Calculated properties

Y4Co2In3Ga (Cm) | PBEsol (remark: doubtful: the cell and its end members may not have kept one structure) | ΔH_mix relative to Y2CoGa2 (C2/m) and Y2CoIn2 (C2/m): 11.92 meV per atom